DFT results

HSE06+D3 run on Ga3AlS4Cl4 [Cm] finished: Cl-site bond distance averaged over the first neighbor shell = 2.115 Å
r2SCAN+rVV10 run on InWOCl4 [C2/m] finished: Cl-site bond distance averaged over the first neighbor shell = 2.363 Å